CdSnPAs [R3m, #160] was studied in PBE+D3(BJ) (remark: doubtful: differences from other cells or methods may come from unequal k-meshes, smearings or other settings; without LO-TO splitting), where its highest phonon wavenumber at q = 0 (without LO–TO splitting) equals 309 1/cm. Within MACE-MPA-0+D3(BJ) (machine-learned potential), CuPt-ordered InP0.5As0.5 [R3m, #160] is found to have a bulk modulus B of 65 GPa.